Calculated properties

a mean-field microkinetic model on RPBE//rev-vdW-DF2 (worse than guessing on published processes) predicts that three-step thermal ALD of Ir on Ir(111) ([Ir(cod)(EtCp)] → O<sub>3</sub> → H<sub>2</sub>) (doses: 10 Pa for 2 s then 100 Pa for 10 s then 100 Pa for 10 s, with 5 s purges, cod: 1,5-cyclooctadiene) (remark: this model missed its lab check; the model has no sink for the precursor's carbon, so any that stays limits growth; etching; that may be false, as this functional puts deposition too far uphill; etching may be this functional's error) has a net Ir loading per cycle at T = 100 °C of -1.5 atoms/nm², a net Ir loading per cycle at T = 200 °C of -5.8e+06 atoms/nm², a net Ir loading per cycle at T = 300 °C of -5.3e+06 atoms/nm² and a net Ir loading per cycle at T = 400 °C of -4.9e+06 atoms/nm². a mean-field microkinetic model on r2SCAN+rVV10//rev-vdW-DF2 (worse than guessing on published processes) predicts that thermal ALD of IrSi on Si-terminated IrSi(011) (axes b < a < c) from IrCp(CO)2, then SiHCl3, then H2 (doses: 10 Pa for 2 s then 100 Pa for 10 s then 100 Pa for 10 s, with 5 s purges) (remark: this model missed its lab check; growth from the precursor alone may be false; the precursor already loosens a ligand as it lands; the model has no sink for the precursor's carbon, so any that stays limits growth; some by-products' volatility is assumed; no growth of IrSi, with solid SiC favoured; that may be false, as this functional puts deposition too far uphill; not yet steady) has a net Ir loading per cycle at T = 300 °C of 0.00 atoms/nm² and a net Si loading per cycle at T = 300 °C of 0.0060 atoms/nm².